crystal  symmetry  case  method  remark  result
alpha-Al₂O₃  No. 167  carbon-magnesium pair (CO–MgAl), charge -1, spin 1, about C1 symmetry, nucleus: Al with 5 O at 1.85 to 2.00 Å and 1 C at 1.93 Å, 1.93 Å from the atom with the most spin  DFT-HSE06  the isotropic part lacks core polarization  isotropic ²⁷Al hyperfine coupling a 25.5 MHz; axial ²⁷Al hyperfine coupling b (A∥ = a + 2b) 5.15 MHz
hydroxylated m-HfO₂(1̄11) surface (OH coverage: 2.3 nm⁻² terminal, 2.3 nm⁻² bridging)  -  band of the symmetric C-F stretch of CF bonded to C and two F (mixed with the skeletal bend at C bonded to C and two O; C-C stretch of C bonded to C and two O; one mode per cell) at the reacting site after the step OH* + CF3COOH → O2CCF3* + H2O, 1.3 nm² surface cell  r2SCAN+rVV10  not checked against measurements; the product may have lower forms  infrared intensity (per cell, field normal to the surface) 16 km/mol
rhombohedral perovskite AlLaO₃  -  magnesium-vacancy pair (MgAl–VO), most stable configuration of each charge state  DFT-r2SCAN  not checked against measurements  transition level above valence band (+1/0) 2.85 eV
[Zn(NO₃)₃(H₂O)₃]⁻ dissolved in water  -  octahedral, singlet, ligand bound by 3 O; ligand, in any protonation state: nitrate  B3LYP-D4/C-PCM with no outer waters  -  shortest bond length from Zn to the ligand's O 2.155 Å; longest bond length from Zn to the ligand's O 2.162 Å; shortest bond length from Zn to water 2.092 Å; longest bond length from Zn to water 2.111 Å
alpha-quartz GeO2  P3121  F on O's site next to interstitial H, charge +1, spin 1/2, about C1 symmetry, nucleus: Ge with 3 O at 1.76 to 1.94 Å, part of the defect and with the most spin  r2SCAN on HSE06 geometries  this charge is never the stable one; the isotropic part lacks core polarization  isotropic ⁷³Ge hyperfine coupling a -833 MHz; axial ⁷³Ge hyperfine coupling b (A∥ = a + 2b) -16.1 MHz
cubic Pd  No. 225  vacancy-trapped fluorine, F coordinated by 12 Pd  DFT-r2SCAN  not checked against measurements; run without spin, though r2SCAN would give the crystal moments  binding energy of interstitial F to the vacancy (positive if they attract, without zero-point energy) 2.29 eV; binding energy of interstitial F to the vacancy (positive if they attract, with zero-point energy) 2.33 eV
[Bi(CH₃N₅)(OH)₂(H₂O)₃]⁺ in aqueous solution  -  octahedral, singlet, ligand bound by 1 ring N, protonated at ring N; ligand, in any protonation state: 5-aminotetrazolate  B3LYP-D4/C-PCM with 12 explicit outer waters  -  mean bond length from Bi to the ligand's ring N 2.463 Å; mean bond length from Bi to hydroxide 2.191 Å; mean bond length from Bi to water 2.682 Å; number of hydrogen bonds donated to the outer waters 8; number of hydrogen bonds accepted from the outer waters 6
a single Co adatom on Ta(110) under 1.5% of biaxial tension  -  -  transition-state theory on r2SCAN+rVV10  not checked against measurements; functionals disagree on its spin  rate per path of hopping in the easiest direction (25 °C) 8200 s⁻¹; rate per path of hopping in the easiest direction (100 °C) 420000 s⁻¹; rate per path of hopping in the easiest direction (250 °C) 3.7e+07 s⁻¹; rate per path of hopping in the easiest direction (400 °C) 4.4e+08 s⁻¹